When Zr at the Σ19 (116)[1-10] symmetric tilt grain boundary in bcc Mo (one solute atom per 0.61 nm²) is calculated with RPBE (remark: the same calculation in r2SCAN missed its lab check), the segregation energy at the most stable site, relative to a substitutional site in bulk Mo (negative = favorable segregation) is -1.35 eV.
We ran DFT-r2SCAN on chlorine at the coincidence-lattice interface between Mo(110) and bcc Ta(110) (in place of molybdenum at 0.8 Å from the interface, solute coverage of one atom per 0.63 nm², 9 surface cells matched to 8, twisted by 19.5°, tantalum under 1.1% and 1.1% strain) (remark: not checked against measurements; an idealized interface, with no sites tried inside the Ta; an atom of the conductor has entered the other material) and found that its energy of the segregated solute minus that of the solute on a substitutional site in bulk Mo is -0.34 eV.